Crystal  Symmetry  Theory  Remark  Energy of formation [eV/atom]
Ba4Mg4CuAg3  I4mm  rVV10  doubtful: it includes the strain energy of another functional's geometry  -0.19